Computed values

| crystal | space group | system | method | remark | result |
|---|---|---|---|---|---|
| cubic Ca6SnSiNF | No. 216 | - | hybrid DFT (HSE06) | - | median energy of optical excitations 3.046 eV |
| monoclinic ZrICl | No. 12 | 2D form, 2L | rVV10 | - | E_vac − E_CBM 3.66 eV |
| hexagonal barium aluminum gallium oxide (BaAlGaO4) | No. 173 | - | DFT (PBEsol) | - | conduction-band effective mass 0.41 m_e |
| tetragonal titanium copper antimonide (TiCuSb) | No. 139 | (001) surface plane, t_film = 13.4 Å | DFT (r2SCAN) | - | average nearest-neighbor distance 2.726 Å; film thickness t from the outermost nuclear positions 11.04 Å; shortest nearest-neighbor distance 2.703 Å |
| rhombohedral Sc2AsO | No. 166 | Ga_As, substitution level 1/7 | DFT (PBEsol) | - | density of states within about 0.4 eV of the Fermi energy 0.470 states/eV per atom |
| rhombohedral V-Zn-Ga compound VZn3Ga3 | No. 166 | - | BLYP | - | density of states within about 0.4 eV of the Fermi energy 0.306 states/eV per atom |
| monoclinic Fe-Co-Pd compound FeCo2Pd2 | No. 8 | - | EAM (force field) | doubtful | average volume per atom 12.9 Å³ per atom |
| HfTiNiSi2 | I-4m2 | (100) surface, 7.6 Å film | hybrid DFT (HSE06) | - | theoretical band-gap energy 0.00 eV |
| monoclinic ordered Ba2.5Sr2.5Mg | No. 12 | - | HSE12 | - | density of states within about 0.4 eV of the Fermi energy 1.062 states/eV per atom |
| TiRhSi | - | (100) film, about 12 Å thick, with Ta for the outermost Ti | BEEF-vdW | - | WF 4.05 eV |
| tetragonal Ru-Pt-Cu-Al compound RuPt2CuAl2 | No. 115 | Cu_Pt^×, 24 atoms per supercell, pure elements as reference | vdW-DF2 | doubtful: it includes the strain energy of another functional's geometry | energy of formation 1.01 eV |
| monoclinic cesium rubidium rhodium oxide (Cs2Rb2RhO4) | No. 8 | - | hybrid DFT (HSE06) | - | theoretical band-gap energy 2.45 eV |
| trigonal Ge2Bi2S5 | No. 164 | - | DFT-LDA | - | hole eff. mass (directional harmonic avg.) 0.362 m_e; Voigt–Reuss–Hill shear modulus 36.09 GPa; Young's modulus E in the Hill approximation 87.58 GPa; C11 118.2 GPa; C12 27.69 GPa |
| trigonal manganese gallium sulfide (Mn2Ga2S5) | No. 164 | V_S^× (6-fold site), 36 atoms per supercell | rVV10 | not the ground state; doubtful: the moment doesn't fit the electron count, so bands are partly filled on this k-mesh | density of states within about 0.4 eV of the Fermi energy 0.302 states/eV per atom; spin polarisation in the vicinity of the Fermi level -20.61 %; total spin moment per cell 36.28 μB; maximum local spin moment 4.146 μB |
| tetragonal hafnium silicide (Hf3Si) | No. 139 | (100) surface plane, t_film = 6.2 Å | SCAN+rVV10 | - | density of states within about 0.2 eV of the Fermi energy 1.169 states/eV per atom |
| Y₃Mn₂Ge₇ | P2/m, #10 | neutral antisite Y on the Mn sublattice, 24-atom cell, from the pure elements | DFT (PBEsol) | - | energy of formation 1.56 eV |